DFT results

When Cu4Rh2Al9 [R3] is calculated with DFT-PBEsol, the N(E) within ~0.4 eV of EF is 0.230 states/eV per atom and the energy relative to the composition-weighted average of Cu₂Al₃ and Rh₂Al₃ in their P3̄m1 forms is -87.52 meV atom⁻¹.
We ran DFT-PBEsol on intermetallic Li₈Rh₄Al₃Ga [P4̄3m] (remark: doubtful: two programs disagree under PBEsol) and found that its refractive index at 193 nm is 1.006.
We ran hybrid DFT (HSE06) on a palladium-for-silver substitution (Pd_{Ag}) in AgNCO [P2₁/m] (1 in every 8 substituted) and found that its calculated gap between the highest occupied and lowest unoccupied levels is 2.097 eV, its total magnetic moment per cell is 1 μ_B and its largest local magnetic moment (spin contribution) is 0.602 μ_B.
When TiIrRh2 [P4/mmm] is calculated with AM05, the N(E) within ~0.4 eV of EF is 0.857 states/eV per atom.
When a neutral Pt vacancy in YPt2Ge [P63/mmc] (32-atom cell) is calculated with BLYP, the N(E) within ~0.4 eV of EF is 0.454 states/eV per atom.
When the neutral strontium self-interstitial (Srᵢ) in strontium tin germanide Sr₂SnGe₂ [P4/mbm] (pure-element reservoirs, 30-atom supercell) is calculated with DFT (r2SCAN) (remark: doubtful: the cell's symmetry or starting geometry may have kept it from a lower structure), the energy of formation is 2.14 eV.
When a neutral Sn-on-Sb antisite (site 2 of 2) in Sc8SnSb5 [I-4] (28-atom cell, from the pure elements) is calculated with optPBE-vdW (remark: doubtful: it includes the strain energy of another functional's geometry), the energy of formation is 0.54 eV.
We ran DFT-PBEsol on the (101̄0) face of hafnium rhodium germanide HfRhGe [P6̄2m] (5.7 Å thick film) and found that its surface energy γ is 2.53 J/m2.
We ran r2SCAN+D3(BJ) on an arsenic-for-antimony substitution (As_{Sb}) (site 1 of 3) in hexagonal Sb₂Te (1 in every 24 substituted) (remark: doubtful) and found that its N(E) within ~0.4 eV of EF is 0.159 states/eV per atom.
We ran hybrid DFT (HSE06) on the (112̄0) face of Nb₄GeC₂Sb [P6̄m2] (4.9 Å thick film) and found that its calculated energy band gap is 0.00 eV.
When Yb2NbAsO8 [I-4m2] is calculated with hybrid DFT (HSE06), the Debye temperature ΘD from the average sound velocity is 409.8 K.
When the (001) face of B20 MnSi (4.5 Å thick film) is calculated with DFT-PBEsol, the magnetic moment per atom is 1.07 μB/atom.
When a neutral Sn-on-Pd antisite (site 2 of 2) in Pd3Sn [I4/mmm] (32-atom cell) is calculated with DFT (r2SCAN), the mean radial shift ⟨Δr⟩ of the defect's first neighbours (negative if inward) is 0.020 angstrom and the maximum change in position of a host atom is 0.174 angstrom.
When the (001) face of lead sulfide PbS₂ [Pnnm] (10.9 Å thick film) is calculated with hybrid DFT (HSE06), the surface energy γ is 0.27 J/m2.
We ran hybrid DFT (HSE06) on the (010) surface of CuNbO3 [P-1] (9.0 Å film) and found that its valence band maximum below the vacuum level is 6.14 eV.
When a neutral calcium-on-antimony antisite (Ca_{Sb}) (9-fold site) in calcium copper antimonide CaCu₆Sb₄ [P3] (pure-element reservoirs, 33-atom supercell) is calculated with DFT (r2SCAN), the energy of formation is -1.52 eV.